Computed values

Si-O bond cleavage in Si(GeH₃)₃-OH by OH⁻(aq), with Si(GeH₃)₃-OH as a model cluster for SiGe, associative pathway, 3 additional explicit waters, etchant concentration 1 mol/L by B3LYP-D4/C-PCM (remark: this method missed its lab check) -> free energy difference at 25 °C between the two points that fix the ωB97M-V barrier (upper minus lower) 69.1 kJ mol⁻¹
aqueous cleavage of the Ge-O bond of GeH(GeH3)2-OH (a cluster model of germanium) by water, associative mechanism, in pure water, 3 extra water molecules treated explicitly by B3LYP-D4/C-PCM (remark: this method missed its lab check) -> free energy difference at 25 °C between the two points that fix the ωB97M-V barrier (upper minus lower) 92.4 kJ mol⁻¹
the aqueous oxidation of the Ge-Ge bond of Ge(OH)3-GeH3 (a cluster model of germanium) by H2O2 with F⁻, 3 further explicit waters, etchant at 1 mol/L, its parts already together, multistep oxidation by B3LYP-D4/C-PCM (remark: this method missed its lab check; ωB97M-V's barriers for Ge and SiGe are far above those from measured etch rates) -> free energy difference at 25 °C between the two points that fix the ωB97M-V barrier (upper minus lower) 99.4 kJ mol⁻¹
the aqueous cleavage of the Al-O bond of Al(OH)F(H2O)-OAl(OH)2(H2O) (a cluster model of Al2O3) by HCl, 3 further explicit waters, etchant at 1 mol/L, its parts already together, a path on which the metal first binds the new group by B3LYP-D4/C-PCM (remark: this method missed its lab check; the metal has fewer neighbors than in many solids, so may react far more easily than its film; the metal may hold too few waters; ωB97M-V's barriers on metals are below measured ones; forms with a further bridge, which can be much lower, were left out) -> free energy difference at 25 °C between the two points that fix the ωB97M-V barrier (upper minus lower) 69.0 kJ mol⁻¹